* Zr5Ge3(10-10)/orthorhombic SrZrO3(001) Schottky contact: r²SCAN+rVV10 with HSE06 band edges (remark: this method failed a lab check: a barrier's change between two metals on one substrate) electron barrier 0.564 eV, hole barrier 4.74 eV
* V(110)/AlN(11-20) Schottky contact, lattice match 2: r²SCAN+rVV10 with HSE06 band edges (remark: this method failed a lab check: a barrier's change between two metals on one substrate) electron barrier 2.18 eV, hole barrier 3.47 eV
* In(101)/ZnTe(110) Schottky contact: r²SCAN+rVV10 with HSE06 band edges (remark: this method failed a lab check: a barrier's change between two metals on one substrate) electron barrier 1.21 eV, hole barrier 0.821 eV [expt.: In on ZnTe: Schottky barrier for holes = 1 eV (film, 1e+18 carriers per cm³, p-type, N-doped, diode ideality factor near 2, capacitance-voltage)]
* ScPd3(100)/SrTiO3(100) Schottky contact: r²SCAN+rVV10 with HSE06 band edges (remark: this method failed a lab check: a barrier's change between two metals on one substrate) electron barrier 0.168 eV, hole barrier 3.17 eV
* interface between Al and Si(001): r²SCAN with HSE06 band edges electron barrier 0.567 eV, hole barrier 0.552 eV [expt.: Al on Si: Schottky barrier for electrons = 0.68 eV (300 K, n-type), Schottky barrier for holes = 0.58 eV (p-type, etched surface)]
* Pt(100)/SrMoO4(001) Schottky contact: r²SCAN+rVV10 with HSE06 band edges (remark: this method failed a lab check: a barrier's change between two metals on one substrate) electron barrier 1.39 eV, hole barrier 3.80 eV
* TiSi2(001) [Fddd]/SnO2(100) Schottky contact, lattice match 3: r²SCAN+rVV10 with HSE06 band edges (remark: this method failed a lab check: a barrier's change between two metals on one substrate) electron barrier -0.438 eV, hole barrier 3.29 eV
* R-3m Bi(01-12) on Fm-3m BaSe(100): r²SCAN+rVV10 with HSE06 band edges (remark: this method failed a lab check: a barrier's change between two metals on one substrate) electron barrier 1.48 eV, hole barrier 1.19 eV
* interface between Os and BAs(110): r²SCAN with HSE06 band edges (remark: this method failed a lab check: a barrier's change between two contacts on one III–V crystal; this method failed a lab check: a barrier's change between two nitrides or other such compounds on Si or Ge) electron barrier 1.22 eV, hole barrier 0.543 eV
* Nb5Se4(110)/CaSe(100) Schottky contact: r²SCAN+rVV10 with HSE06 band edges (remark: this method failed a lab check: a barrier's change between two metals on one substrate) electron barrier 1.14 eV, hole barrier 1.71 eV
* Fm-3m Co2FeAl(110) on F-43m BP(110): r²SCAN+rVV10 with HSE06 band edges (remark: this method failed a lab check: a barrier's change between two metals on one substrate) electron barrier 1.24 eV, hole barrier 0.706 eV
* TiAl(101)/baddeleyite-structured ZrO2(001): r²SCAN+rVV10 with HSE06 band edges electron barrier 0.932 eV
* Pm-3m NbIr3(110) on Pnma MoO3(100): r²SCAN+rVV10 with HSE06 band edges (remark: this method failed a lab check: a barrier's change between two metals on one substrate) electron barrier 0.215 eV, hole barrier 2.99 eV
* interface between Na and Si(110): r²SCAN with HSE06 band edges electron barrier 0.689 eV, hole barrier 0.430 eV [expt.: Na on Si: Schottky barrier for electrons = 0.43 eV (300 K, n-type)]
* P6/mmm ThNi2(10-11) on Pm-3m Sr3BiN(100): r²SCAN+rVV10 with HSE06 band edges (remark: this method failed a lab check: a barrier's change between two metals on one substrate) electron barrier 0.190 eV
* Pt(111)/1L-ZrS3 contact: r²SCAN+rVV10 with HSE06 band edges (remark: this method failed a lab check: a barrier's change between two contacts, against spectra) electron barrier 0.219 eV, hole barrier 1.80 eV